First-principles data

r2SCAN+rVV10 predicts that the short-circuited TiN(111)/wz-Zn0.67Mg0.33O(0001)/TiN(111) heterostructure with each electrode terminated by its Ti plane (thickness: 8 cation planes, alloy ordering: zigzag chains of the minority cation, electrodes: B1 TiN strained to the film, domain state: single) (remark: not checked against measurements; the electrode is strained by up to 6.1%; an interface reacted; carriers spilled into the film in r2SCAN+rVV10, so barriers and fields reflect a pinned band edge, not the interface) has a P_⊥ (E = 0, mid-film structure, vs. layered hexagonal) of 86.8 μC/cm2 and an electric displacement D at the film center of 90.0 μC/cm2. r2SCAN+rVV10 predicts that a short-circuited W(001)/Hf0.5Zr0.5O2(001)/W(001) capacitor with the film in the ferroelectric Pca2_1 phase (single-domain cation-ordered film of 8 cation layers, sharp interfaces, bcc W electrodes strained to the film lattice, P relative to cubic fluorite) (remark: not checked against measurements; the electrode is strained by up to 5.2%) has a zero-field P_z of the mid-film structure (cubic fluorite reference) of 57.7 μC/cm2, an electric displacement D at the film center of 58.3 μC/cm2 and an out-of-plane strain ε_zz in the middle of the film (vs. bulk at the same in-plane lattice constants) of -0.1 %. r2SCAN+rVV10 predicts that a shorted capacitor of polar (Pca21) Hf0.5Zr0.5O2 (001) between V(110) electrodes (8 cation planes thick, ordered alloy, bcc V strained to fit the film, abrupt single-domain model, polarization counted from cubic fluorite) (remark: not checked against measurements) has a zero-field P_z of the mid-film structure (cubic fluorite reference) of 50.5 μC/cm2, an electric displacement D at the film center of 49.1 μC/cm2, an out-of-plane strain ε_zz in the middle of the film (vs. bulk at the same in-plane lattice constants) of 0.1 % and an average out-of-plane polar displacement of cations relative to anions in the bulk of 0.29 Å. r2SCAN+rVV10 predicts that tetragonal (P4mm) PbTiO3(001) sandwiched between SrO-terminated SrVO3(001) electrodes under short-circuit conditions (t_FE = 17 cation layers, TiO2-terminated, cubic perovskite SrVO3 strained to the FE lattice, sharp interfaces, single domain) (remark: not checked against measurements; carriers spilled into the film in r2SCAN+rVV10, so barriers and fields reflect a pinned band edge, not the interface) has an out-of-plane zero-field polarization of the structure at the film center of 65.7 μC/cm2. r2SCAN+rVV10 gives a zero-bias MIM junction of FE HfO2(001) (Pca2_1) with Ru(0001) on both sides (single-domain film of 8 cation planes, atomically sharp contacts to hcp ruthenium strained to match it, polarization with respect to the cubic fluorite phase) (remark: not checked against measurements; the electrode is strained by up to 6.4%) a zero-field P_z of the mid-film structure (cubic fluorite reference) of 58.4 μC/cm2, an electric displacement D at the film center of 59.0 μC/cm2 and an out-of-plane strain ε_zz in the middle of the film (vs. bulk at the same in-plane lattice constants) of -0.2 %. r2SCAN+rVV10 predicts that a zero-bias MIM junction of FE Hf0.5Zr0.5O2(001) (Pca2_1) with Al(111) on both sides (8 cation layers thick, ordered alloy, fcc Al strained to match the film, abrupt interfaces, single domain, polarization relative to cubic fluorite) (remark: not checked against measurements; the electrode is strained by up to 6.9%) has a zero-field P_z of the mid-film structure (cubic fluorite reference) of 56.6 μC/cm2, an electric displacement D at the film center of 56.7 μC/cm2 and an out-of-plane strain ε_zz in the middle of the film (vs. bulk at the same in-plane lattice constants) of -0.1 %. r2SCAN+rVV10 gives ferroelectric t-PbTiO3(001) (P4mm) between (001)-oriented platinum plates with no voltage across them (17 cation planes thick, ending in TiO2, fcc Pt strained to fit the film, abrupt single-domain model, with Zr in place of all the outermost cations at its top interface, polarized away from the top interface) (remark: not checked against measurements) an out-of-plane zero-field polarization of the structure at the film center of 92.9 μC/cm2, an electric displacement D at the film center of 92.9 μC/cm2, an out-of-plane strain ε_zz in the middle of the film (vs. bulk at the same in-plane lattice constants) of 0.2 % and an average out-of-plane polar displacement of cations relative to anions in the bulk of 0.41 Å. r2SCAN+rVV10 gives tetragonal (P4mm) PbTiO3(001) sandwiched between SrO-terminated SrRuO3(001) electrodes under short-circuit conditions (TiO2-terminated film of 17 cation planes under -3% biaxial strain, cubic perovskite SrRuO3 electrodes coherently strained to the film, sharp interfaces, monodomain) (remark: not checked against measurements; carriers spilled into the film in r2SCAN+rVV10, so barriers and fields reflect a pinned band edge, not the interface) an out-of-plane zero-field polarization of the structure at the film center of 93.2 μC/cm2.